r²SCAN predicts that Pd<sub>21</sub>La<sub>2</sub>Si<sub>6</sub> in Fm-3m has an energy of formation of -0.7 eV/atom. r2SCAN+U predicts that Rb3CaNp2O9 in P3m1 has a mean Bader basin volume (Rb) of 22.6 Å³, a mean Bader basin volume (Ca) of 12.0 Å³, a mean Bader basin volume (Np) of 13.7 Å³ and a mean Bader basin volume (O) of 14.9 Å³.